| Crystal | Symmetry | System | Theory | Remark | γ_surf [J m-2] |
|---|---|---|---|---|---|
| Sc4Te4Se | C2/m | (110) surface, 7.5 Å film | DFT (r2SCAN) | - | 0.95 |
| tantalum gallium boride Ta4GaB | P4/mcc | (110) surface plane, d_slab = 8.5 Å | DFT-PBEsol | - | 3.00 |
| LaYPt2 intermetallic | Amm2 | (010) surface plane, d_slab = 5.7 Å | DFT (r2SCAN) | - | 1.31 |
| potassium palladium telluride K2Pd3Te4 | Fmmm | (001) surface plane, d_slab = 13.5 Å | MACE-MPA-0 (machine-learned potential) | - | 0.05 |
| strontium orthosilicate (Sr2SiO4) | Fddd | (001) surface plane, d_slab = 12.9 Å | PBEsol+D3(BJ) | doubtful: it includes the strain energy of another functional's geometry | 1.10 |
| rubidium palladium oxide Rb2PdO2 | Cmc2_1 | (010) surface plane, d_slab = 5.6 Å | SevenNet-0 (machine-learned potential) | - | 0.21 |
| zinc hexafluorostannate (ZnSnF6) | R-3 | (10-10) surface plane, d_slab = 6.0 Å | hybrid DFT (HSE06) | doubtful: it includes the strain energy of another functional's geometry | 0.53 |
| lead cadmium tin selenide Pb2Cd2SnSe5 | R-3m | (11-20) surface plane, d_slab = 6.3 Å | DFT (LDA) | doubtful: it includes the strain energy of another functional's geometry | 0.66 |